Simulation summary

We ran r2SCAN+rVV10 on tetragonal SrCsSb in No. 129 and found that its D$_{calc}$ is 4.02 g cm⁻³, its formation energy ΔE$_{cp}$ relative to the most competing phases is -48 meV atom⁻¹ and its cohesive energy E$_c$ is 2.84 eV/atom.

As measured, Bi2S3 (Pnma) has an electronic permittivity of 10.9 (orthorhombic). When orthorhombic bismuth sulphide in No. 62 is calculated with r²SCAN, the ε$_{elec}$ from r2SCAN is 15.55.

When Hf3W2Os3 in P63/mcm is calculated with GGA-PBE, the D$_{calc}$ is 17.24 g cm⁻³, the cohesive energy E$_c$ is 7.92 eV/atom and the Fermi-level density of states is 1.05 per eV per atom.

We ran r²SCAN on monoclinic Cu$_2$K$_2$TeO$_6$ in No. 12 and found that its D$_{calc}$ is 4.53 g cm⁻³, its formation energy ΔE$_{cp}$ relative to the most competing phases is 13 meV atom⁻¹ and its cohesive energy E$_c$ is 3.87 eV/atom.

As measured, Mg2TiO4 (Fd-3m) has a formation enthalpy of -2164 kJ/mol (298 K). When inverse spinel dimagnesium titanate in No. 74 is calculated with r²SCAN, the formation energy from the elements is -3.14 eV/atom.

We ran r²SCAN on Pd7Ga3 in C2/m and found that its magnetization M is 0.00 μB per atom.

When tetragonal HfScAcBaO$_6$ in No. 82 is calculated with r²SCAN, the formation energy from the elements is -3.72 eV/atom.

When Li2CdTiO4 in I-42m is calculated with r2SCANh, the computed direct gap E$_g$^dir is 5.15 eV, the D$_{calc}$ is 4.20 g cm⁻³ and the formation energy ΔE$_{cp}$ relative to the most competing phases is 59 meV atom⁻¹.

When RbNaTa2O6 in Fm-3m is calculated with r²SCAN, the formation energy from the elements is -2.84 eV/atom.

We ran r²SCAN on orthorhombic PdRh$_2$CaB$_2$ in No. 65 and found that its formation energy from the elements is -0.58 eV/atom.

We ran r2SCANh on cubic TaBa$_2$TlO$_6$ in No. 225 and found that its computed energy gap is 3.83 eV.

We ran r2SCAN+U on tetragonal CrBe$_4$O$_5$ in No. 131 and found that its magnetization M is 0.00 μB per atom.

Experimentally, Al3Ni5 (Cmmm) has a density of 6.7 g/cm³. When cubic Al$_3$Ni$_5$ in No. 229 is calculated with r²SCAN, the D$_{calc}$ is 6.85 g cm⁻³, the formation energy ΔE$_{cp}$ relative to the most competing phases is 39 meV atom⁻¹, the cohesive energy E$_c$ is 4.78 eV/atom and the Fermi-level density of states is 0.50 per eV per atom.

We ran r²SCAN on rhombohedral Hf$_3$BN in No. 166 and found that its magnetization M is 0.00 μB per atom.

We ran GGA-PBE on monoclinic TaLaBa$_2$O$_6$ in No. 14 and found that its magnetization M is 0.00 μB per atom.

We ran r2SCAN+rVV10 on orthorhombic iron(IV) chloride in No. 65 and found that its D$_{calc}$ is 2.87 g cm⁻³, its formation energy ΔE$_{cp}$ relative to the most competing phases is 139 meV atom⁻¹ and its cohesive energy E$_c$ is 2.86 eV/atom.